With GGA-PBEsol, we obtain for In in #139 (uniaxial [110] strain of -0.8%) an electron-phonon coupling strength λ of 0.855 and a conduction-electron mean free path at room temperature of 10.14 nm. As measured, unstrained In (I4/mmm) has an electron–phonon coupling constant of 0.81.
Calculations on Ir3Au in #65 with r²SCAN yield an electron-phonon coupling strength λ of 0.673 and a conduction-electron mean free path at room temperature of 3.113 nm.
With GGA-PBEsol, we obtain for Cr3Si-type Nb3Rh an electron-phonon coupling strength λ of 0.743 and a conduction-electron mean free path at room temperature of 3.427 nm.
With r²SCAN, we obtain for TaW2Mo in #12 an electron-phonon coupling strength λ of 0.180 and a conduction-electron mean free path at room temperature of 25.81 nm.
Calculations on Sr2AgMg in #38 (fixed Sr2AgZn cell) with r²SCAN yield an electron-phonon coupling strength λ of 0.324 and a conduction-electron mean free path at room temperature of 8.319 nm.
With r²SCAN, we obtain for RuPt in #51 (fixed RuRh cell) an electron-phonon coupling strength λ of 0.551 and a conduction-electron mean free path at room temperature of 3.819 nm.
With r²SCAN, we obtain for NbMo7 in Cmmm an electron-phonon coupling strength λ of 0.336 and a conduction-electron mean free path at room temperature of 15.46 nm.
With r²SCAN, we obtain for Nb2NiSi2 in #71 an electron-phonon coupling strength λ of 0.167 and a conduction-electron mean free path at room temperature of 12.56 nm.
Calculations on TiMoPtNi in #47 with r²SCAN yield an electron-phonon coupling strength λ of 0.342 and a conduction-electron mean free path at room temperature of 6.665 nm.
With r²SCAN, we obtain for K2HfNbO6 in #225 (remark: doubtful) an electron-phonon coupling strength λ of 0.144 and a conduction-electron mean free path at room temperature of 5.552 nm.
With GGA-PBEsol, we obtain for CoNi3Si8 in #221 an electron-phonon coupling strength λ of 0.164 and a conduction-electron mean free path at room temperature of 26.78 nm.
Calculations on MgAl3 in Pm-3m (on the lattice of MgGa3) with GGA-PBEsol yield an electron-phonon coupling strength λ of 0.428 and a conduction-electron mean free path at room temperature of 16.86 nm.
With r²SCAN, we obtain for YZrZn2 in #225 an electron-phonon coupling strength λ of 0.463 and a conduction-electron mean free path at room temperature of 2.586 nm.
With r²SCAN, we obtain for RuCu3 in Pmmm an electron-phonon coupling strength λ of 0.419 and a conduction-electron mean free path at room temperature of 6.827 nm.
Calculations on Sc2ZnGa in #225 with GGA-PBEsol yield an electron-phonon coupling strength λ of 0.186 and a conduction-electron mean free path at room temperature of 7.055 nm.
Calculations on WVC2 in #38 with r²SCAN yield an electron-phonon coupling strength λ of 1.221 and a conduction-electron mean free path at room temperature of 1.712 nm.
Calculations on TaW2MoCo2 in Fmm2 (on the lattice of TaNb2MoCo2) with GGA-PBEsol yield an electron-phonon coupling strength λ of 0.716 and a conduction-electron mean free path at room temperature of 1.780 nm.
With r²SCAN, we obtain for Ta2V4CN2 in #5 an electron-phonon coupling strength λ of 0.361 and a conduction-electron mean free path at room temperature of 4.836 nm.
With r²SCAN, we obtain for Nb2C in Pnnm an electron-phonon coupling strength λ of 0.298 and a conduction-electron mean free path at room temperature of 8.091 nm.
Calculations on TiNb2WN4 in #25 with r²SCAN yield an electron-phonon coupling strength λ of 0.178 and a conduction-electron mean free path at room temperature of 12.55 nm.
Calculations on NbZrTa2Si2 in #42 with r²SCAN yield an electron-phonon coupling strength λ of 0.441 and a conduction-electron mean free path at room temperature of 4.402 nm.
With GGA-PBEsol, we obtain for Ti2TaAu in Ama2 (on the lattice of Ti2VAu) an electron-phonon coupling strength λ of 0.313 and a conduction-electron mean free path at room temperature of 5.418 nm.
Calculations on CaZnSi in #12 with r²SCAN yield an electron-phonon coupling strength λ of 0.398 and a conduction-electron mean free path at room temperature of 7.729 nm.
With GGA-PBEsol, we obtain for IrB in Cmcm (on the lattice of NiB) an electron-phonon coupling strength λ of 0.934 and a conduction-electron mean free path at room temperature of 4.542 nm.